Compound	Space group	Theory	Magnetic anisotropy constant [MJ/m³]	Magnetic anisotropy energy [meV per magnetic atom]
Mn2SiB2	Cmmm	r2SCAN + SOC	0.13	0.018